Simulation summary

Pb₃S₃SeSn (Cm, no. 8)
functional: PBEsol
V/N: 25.8 Å^3/atom

ZrCu2Ni2Ga (Imm2), +1% biaxial strain in the (001) plane
functional: PBEsol
remark: without LO-TO splitting
highest-frequency Γ mode without LO–TO splitting: 370 cm⁻¹

F₆InNaSr (P312, no. 149), at 10 GPa
functional: PBEsol
V/N: 13.6 Å^3/atom

H₂NNa (Cm, no. 8)
functional: HSE06
computed Eg^dir: 3.486 eV

SbTeCl (P63mc)
functional: rev-vdW-DF2
remark: without LO-TO splitting
highest-frequency Γ mode without LO–TO splitting: 214 cm⁻¹

Ba2SrS3 (P-3m1)
functional: PBEsol
shear modulus (VRH average): 28.15 GPa
E_VRH: 70.74 GPa
c11: 82.85 GPa
c12: 26.60 GPa
c13: 35.09 GPa

MgTe₃Zn₂ (P31m, no. 157)
functional: PBEsol
computed Eg^dir: 1.274 eV

In2Al2PAs3 (P-4m2), -1% biaxial strain in the (110) plane
functional: HSE12
computed Eg^dir: 1.978 eV
energy relative to the unstrained structure: 1.682 meV/atom
average in-plane stress (tensile positive): -1.099 GPa